Computed values

cubic AlRu (space group Pm-3m), site-exchange disorder, long-range order parameter 0.00, where 1 is ordered and 0 random, begun with parallel moments by LDA on PBEsol geometries (remark: a cell changed shape, which a film might not allow; it may no longer have this structure; relaxed without spin) → mean absolute value of the on-site magnetic moments m_i 0.00 μB, max. abs. site magnetic moment 0.00 μB
cubic CoSi2 (space group Fm-3m), site-exchange disorder, long-range order parameter 0.50, where 1 is ordered and 0 random, begun with parallel moments by LDA on PBEsol geometries (remark: the lattice partly rebuilt itself on relaxing; a cell changed shape, which a film might not allow; not fully relaxed) → mean absolute value of the on-site magnetic moments m_i 0.01 μB, max. abs. site magnetic moment 0.98 μB